Formula, Space group, System, Functional, Result, experiment
rock-salt SrSe, -, -, DFT-r2SCAN, calculated least direct gap 3.25 eV, "smallest direct gap = 4.47 eV (NaCl structure, 2 K, at X)"
In₂Zr₃Te₆, C2/m, -, r2SCAN+rVV10, shear modulus 24 GPa; Young's modulus 58 GPa, -
SrAg₉Al₂, I4₁/amd, (321) surface plane, DFT-r2SCAN, surface energy 0.94 J/m², -
TiTaTe₄, P3̄m1, -, r2SCAN+rVV10, formation energy -0.61 eV per atom, -
Ti₆PtSb, Pm3̄, (321) surface plane, DFT-r2SCAN, surface energy 2.09 J/m², -
Ta₆Si₅, Ibam, -, DFT-r2SCAN, shear modulus 118 GPa; Young's modulus 300 GPa, -
Na₅SiP₃, P2₁/c, -, DFT-HSE06, calculated least direct gap 2.09 eV, -
CrGa₄, Im3̄m, "(211) surface plane, NSP calculation", DFT-r2SCAN, surface energy 1.65 J/m², -
orthorhombic perovskite BiInO₃, Pna2₁, -, DFT-HSE06, calculated band gap 4.15 eV, -
ordered ZnTe₀.₂Se₀.₈, I4̄m2, -, derived from the RPA on formation and cohesion (on r2SCAN's orbitals), heat of formation per weight by the RPA 1.040 kJ/g, -
Ta6Co16Si7, Fm-3m, -, DFT-r2SCAN, formation energy -0.48 eV per atom, -
LuAs₃O₉, Cc, -, r2SCAN+rVV10, shear modulus 22 GPa; Young's modulus 55 GPa, -
ordered CdTe₀.₈Se₀.₂, P3m1, -, "a photovoltaic cell's simulation (drift-diffusion, with HSE06's gap and AMSET on r2SCAN's bands)", cell efficiency under the laser at 450 nm 15.5 %; fill factor under the laser at 450 nm 76 %; short-circuit current per watt under the laser at 450 nm 355 mA/W; open-circuit voltage under the laser at 450 nm 0.58 V, -
Ag₂MgGeS₄, I4̄, -, r2SCAN+rVV10, bulk modulus 64 GPa, -
KAsF₆, R3̄, -, DFT-r2SCAN, magnetic moment 0.00 μB per atom, -
NaAlSiO4, Pca21, -, r2SCAN+rVV10, shear modulus 37 GPa; Young's modulus 93 GPa, "NaAlSiO4 (nepheline, P63): shear modulus = 28.2 GPa (natural mineral, Southeast Tuva), Young's modulus = 77.4 GPa (natural mineral, Vishnevya Mts)"